DFT results

Hf2ZnIn (P4/mmm); r2SCAN+SOC; electronic DOS in a window of about ±0.2 eV centered on the Fermi energy: 0.782 states/eV per atom
D022 WNi₃(100) slab, 5.3 Å thick film; optB86b-vdW; electronic DOS in a window of about ±0.2 eV centered on the Fermi energy: 1.093 states/eV per atom